DFT (PBE) run on BiSb3S6, sheet finished: avg. NN distance rNN = 2.552 Å, thickness d from the bottommost to the topmost atom = 5.170 Å, a = 3.912 Å, lattice parameter b = 10.83 Å, average nearest-neighbor distance around Sb (CN = 3) = 2.590 Å, average nearest-neighbor distance around Bi (CN = 3) = 2.675 Å
rev-vdW-DF2 run on 2H graphite (carbon), nanosheet, 3-layer slab finished: avg. NN distance rNN = 1.423 Å, thickness d from the bottommost to the topmost atom = 6.668 Å, avg. interlayer spacing = 3.333 Å
DFT (PBEsol) run on wurtzite mercury sulfide (11-20) surface [P63mc, no. 186], thickness t = 4.2 Å finished: avg. NN distance rNN = 2.428 Å, film thickness t from the outermost nuclear positions = 2.438 Å, minimum distance between any two atoms = 2.428 Å
PBE+D3(BJ) run on ε-indium monoselenide [P-6m2, no. 187], nanosheet, layer count 1 finished: avg. NN distance rNN = 2.661 Å, thickness d from the bottommost to the topmost atom = 5.385 Å, a = 4.027 Å
DFT (r2SCAN) run on Li2SiO3 [Cmc21], (110) surface, 13.7 Å film finished: avg. NN distance rNN = 1.696 Å, film thickness t from the outermost nuclear positions = 12.59 Å, minimum distance between any two atoms = 1.559 Å
DFT (PBEsol) run on beta-gallium(III) oxide (100) surface, thickness t = 17.9 Å finished: avg. NN distance rNN = 1.868 Å, film thickness t from the outermost nuclear positions = 16.07 Å, minimum distance between any two atoms = 1.831 Å
DFT (r2SCAN) run on Sr2HfSiO6 (110) surface [Fm-3m, no. 225], thickness t = 10.9 Å finished: avg. NN distance rNN = 1.967 Å, film thickness t from the outermost nuclear positions = 10.67 Å, minimum distance between any two atoms = 1.632 Å
DFT (PBEsol) run on scheelite lanthanum niobate (001) surface, thickness t = 5.7 Å finished: avg. NN distance rNN = 1.940 Å, film thickness t from the outermost nuclear positions = 4.588 Å, minimum distance between any two atoms = 1.823 Å
DFT (PBEsol) run on CoAgCu2Al6 (11-20) surface [P3m1, no. 156], thickness t = 4.1 Å finished: avg. NN distance rNN = 2.445 Å, film thickness t from the outermost nuclear positions = 2.524 Å, minimum distance between any two atoms = 2.334 Å
DFT (PBEsol) run on NiAg2Cu2Al5 (010) surface [Cm, no. 8], thickness t = 6.1 Å finished: avg. NN distance rNN = 2.497 Å, film thickness t from the outermost nuclear positions = 4.389 Å, minimum distance between any two atoms = 2.400 Å
DFT (PBE) run on hcp Ru [P63/mmc], (10-10) surface, 7.1 Å film finished: avg. NN distance rNN = 2.623 Å, film thickness t from the outermost nuclear positions = 5.233 Å, minimum distance between any two atoms = 2.622 Å
DFT (PBEsol) run on W6Mo [C2/m], (110) surface, 13.0 Å film finished: avg. NN distance rNN = 2.646 Å, film thickness t from the outermost nuclear positions = 11.98 Å, minimum distance between any two atoms = 2.527 Å
DFT (PBE) run on AuSn4, (001)-cut slab, about 10 Å thick, with bismuth in place of the outermost tin finished: avg. NN distance rNN = 2.851 Å, thickness d from the bottommost to the topmost atom = 8.733 Å, distance from a substituted site to the nearest host atom in the film = 2.838 Å
DFT (PBEsol) run on ordered Hf0.5Zr0.5O2 (100) surface [Pmmn, no. 59], thickness t = 5.4 Å finished: avg. NN distance rNN = 2.062 Å, film thickness t from the outermost nuclear positions = 3.807 Å, minimum distance between any two atoms = 2.021 Å
DFT (PBEsol) run on Cr3NiSb4 (10-10) surface [P-3m1, no. 164], thickness t = 3.4 Å finished: avg. NN distance rNN = 2.496 Å, film thickness t from the outermost nuclear positions = 2.695 Å, minimum distance between any two atoms = 2.438 Å
DFT (PBEsol) run on gallium nitride (GaN), (001)-cut slab, about 8 Å thick, with titanium in place of the outermost gallium finished: avg. NN distance rNN = 2.105 Å, thickness d from the bottommost to the topmost atom = 6.501 Å, distance from a substituted site to the nearest host atom in the film = 2.098 Å
DFT (PBEsol) run on ordered Sb2Se0.5Te2.5 (010) surface [Cm, no. 8], thickness t = 4.2 Å finished: avg. NN distance rNN = 2.722 Å, film thickness t from the outermost nuclear positions = 4.282 Å, minimum distance between any two atoms = 2.576 Å
PBE+D3(BJ) run on ScSbSeTe2 [R3m], sheet, 1 layer finished: avg. NN distance rNN = 2.883 Å, thickness d from the bottommost to the topmost atom = 6.892 Å, a = 4.071 Å
DFT (PBEsol) run on ordered Sn0.5Si0.5O2 (100) surface [I-4, no. 82], thickness t = 5.3 Å finished: avg. NN distance rNN = 1.707 Å, film thickness t from the outermost nuclear positions = 2.543 Å, minimum distance between any two atoms = 1.658 Å
DFT (PBE) run on WC-type tantalum nitride (11-20) surface, thickness t = 7.4 Å finished: avg. NN distance rNN = 2.152 Å, film thickness t from the outermost nuclear positions = 5.720 Å, minimum distance between any two atoms = 2.064 Å
DFT (PBEsol) run on Nb2CrMnP2 [Pmn21], (100) surface, 7.0 Å film finished: avg. NN distance rNN = 2.375 Å, film thickness t from the outermost nuclear positions = 5.460 Å, minimum distance between any two atoms = 2.243 Å
DFT (r2SCAN) run on YRh2Ge2 (100) surface [I4/mmm, no. 139], thickness t = 4.1 Å finished: avg. NN distance rNN = 2.467 Å, film thickness t from the outermost nuclear positions = 2.768 Å, minimum distance between any two atoms = 2.385 Å
DFT (PBEsol) run on Hg2MgSTe2 (100) surface [Imm2, no. 44], thickness t = 6.7 Å finished: avg. NN distance rNN = 2.617 Å, film thickness t from the outermost nuclear positions = 5.117 Å, minimum distance between any two atoms = 2.398 Å
DFT (PBEsol) run on CSi3 [R3m], (11-20) surface, 8.3 Å film finished: avg. NN distance rNN = 2.000 Å, film thickness t from the outermost nuclear positions = 8.001 Å, minimum distance between any two atoms = 1.829 Å